Simulation summary

Ge-doped W(110) with 0.25 ML Ge substituted in the surface layer
functional: PBEsol
remark: the added element's arrangement is assumed
work function: 4.71 eV